Simulation summary

Compound	Symmetry	System	Theory	E<sub>vac</sub> − E<sub>VBM</sub> [eV]
BeGeN2	I-42d	(110) surface, 4.4 Å film	r2SCAN+SOC	5.84